Computed values

1. BaRhTeO₆ (P312), (112̄0) facet, 7.8 Å slab: DFT (PBEsol) density of states within about 0.2 eV of the Fermi level 0.219 states/eV per atom, spin polarisation near the Fermi level -88.26 %, largest spin moment on one atom 0.566 μB
2. BaAu3Ge, (100) film, about 12 Å thick (on the ordered crystal's own axes), with Zn for the outermost Au: hybrid DFT (HSE06) density of states within about 0.2 eV of the Fermi level 0.298 states/eV per atom
3. CaTi₂Ga₄ (I4/mmm), (1 0 0) facet, 10.2 Å slab: DFT (r2SCAN) density of states within about 0.2 eV of the Fermi level 0.703 states/eV per atom
4. In₆GaBi₂, slab model of the (001) surface, approximately 8 Å thick, indexed in the ordered unit cell, with Mg on the outermost In sites: DFT (PBEsol) density of states within about 0.2 eV of the Fermi level 0.502 states/eV per atom
5. BaPt₂In (R3̄m), (112̄0) facet, 6.9 Å slab: DFT (r2SCAN) density of states within about 0.2 eV of the Fermi level 0.314 states/eV per atom
6. In3Se (R-3m), (11-20) surface, 9.8 Å film: vdW-DF3-opt1 density of states within about 0.2 eV of the Fermi level 0.416 states/eV per atom
7. Zr₄TiZn (P4/mmm): SG4 density of states within about 0.2 eV of the Fermi level 1.318 states/eV per atom
8. Au3Sn4, (100) film, about 8 Å thick (on the ordered crystal's own axes), with Ge for the outermost Sn: DFT (PBEsol) (remark: doubtful) density of states within about 0.2 eV of the Fermi level 0.341 states/eV per atom
9. HfPd₄Au₄ (I4/mmm), (1 1 0) facet, 12.2 Å slab: vdW-DF3-opt2 density of states within about 0.2 eV of the Fermi level 0.287 states/eV per atom
10. Zr₃In₂Al (P4/mmm), (1 1 0) facet, 6.5 Å slab: DFT (r2SCAN) density of states within about 0.2 eV of the Fermi level 1.015 states/eV per atom
11. DyPd₂In (Fm3̄m): PBEsol+SOC density of states within about 0.2 eV of the Fermi level 2.037 states/eV per atom, largest spin moment on one atom 4.601 μB, largest orbital moment on one atom, in size 3.098 μB
12. LaRhIn₂ (Cmcm), (0 0 1) facet, 11.9 Å slab: r2SCAN+SOC density of states within about 0.2 eV of the Fermi level 0.625 states/eV per atom
13. MgNiSi (Pnma), (010) surface, 9.9 Å film: DFT (r2SCAN) density of states within about 0.2 eV of the Fermi level 0.400 states/eV per atom
14. V₂AlN (R3̄m), (112̄0) facet, 4.3 Å slab: DFT (PBEsol) density of states within about 0.2 eV of the Fermi level 1.000 states/eV per atom
15. La₃Pt₂NiIn₃ (P6̄2m), (101̄0) facet, 19.7 Å slab: DFT (LDA) density of states within about 0.2 eV of the Fermi level 0.836 states/eV per atom
16. Nb₇Mo (I4/mmm), (1 0 0) facet, 6.9 Å slab: DFT (r2SCAN) (remark: doubtful) density of states within about 0.2 eV of the Fermi level 1.266 states/eV per atom
17. TaCu₅ (P4/mmm): DFT (LDA) density of states within about 0.2 eV of the Fermi level 0.497 states/eV per atom
18. WAlO4 (Cmmm), (100) surface, 15.9 Å film: DFT (PBEsol) density of states within about 0.2 eV of the Fermi level 0.125 states/eV per atom
19. Ir₈Cu (I4/mmm): r2SCAN+SOC density of states within about 0.2 eV of the Fermi level 1.056 states/eV per atom
20. HfPd₃, slab model of the (0001) surface, approximately 12 Å thick, with Pt on the outermost Pd sites: DFT (r2SCAN) density of states within about 0.2 eV of the Fermi level 0.227 states/eV per atom
21. IrCo (P6̄m2): PBEsol+SOC density of states within about 0.2 eV of the Fermi level 1.380 states/eV per atom, largest spin moment on one atom 1.625 μB, largest orbital moment on one atom, in size 0.066 μB
22. MgSc₂Pd₄Sn (R3̄m), (112̄0) facet, 9.1 Å slab: hybrid DFT (HSE06) density of states within about 0.2 eV of the Fermi level 0.365 states/eV per atom
23. Y₂GaSi₂ (Immm), (1 0 0) facet, 6.0 Å slab: r2SCAN+D3(BJ) density of states within about 0.2 eV of the Fermi level 0.666 states/eV per atom
24. FePdP (P4/nmm), (100) surface, 5.4 Å film: hybrid DFT (HSE06) density of states within about 0.2 eV of the Fermi level 0.344 states/eV per atom, spin polarisation near the Fermi level 50.72 %, largest spin moment on one atom 2.951 μB
25. Ru₃PtAl₄ (R3̄m), (112̄0) facet, 6.3 Å slab: DFT (PBEsol) density of states within about 0.2 eV of the Fermi level 0.809 states/eV per atom
26. Ni₃Al (Pmmn), (1 0 0) facet, 4.0 Å slab: r2SCAN+rVV10 density of states within about 0.2 eV of the Fermi level 1.486 states/eV per atom
27. ScRh₂Si (I4/mmm), (1 0 0) facet, 8.2 Å slab: DFT (r2SCAN) density of states within about 0.2 eV of the Fermi level 0.417 states/eV per atom
28. SrCa₂Al (P4mm): DFT (r2SCAN) density of states within about 0.2 eV of the Fermi level 0.748 states/eV per atom, mean Fermi velocity 4.117 10⁵ m/s
29. Sr₂AgZn (Amm2), (0 1 0) facet, 4.5 Å slab: optB88-vdW density of states within about 0.2 eV of the Fermi level 0.547 states/eV per atom
30. Sc₃Ag₂Ga₄ (C2/m): hybrid DFT (HSE06) density of states within about 0.2 eV of the Fermi level 0.424 states/eV per atom
31. BaCuSn₂ (Cmcm), (0 0 1) facet, 6.9 Å slab: vdW-DF-C09 density of states within about 0.2 eV of the Fermi level 0.814 states/eV per atom
32. Ta2W2C3Si (C2/m): HSE12s density of states within about 0.2 eV of the Fermi level 0.333 states/eV per atom